4H-SiC, Rh interstitial (Rh(i)), 4H polytype, charge +1, spin 1, about C3v symmetry, nucleus: Rh with 6 Si at 2.17 to 2.58 Å and 6 C at 2.18 to 2.33 Å, part of the defect and with the most spin by r²SCAN on HSE06 geometries (remark: transition-metal guests' couplings missed their lab check; the ground state is unsure; the orbital term is left out, and may be large) -> isotropic hyperfine constant a_iso of rhodium-103 54.3 MHz, anisotropic ¹⁰³Rh hyperfine constant b (A∥ = a + 2b) 0.49 MHz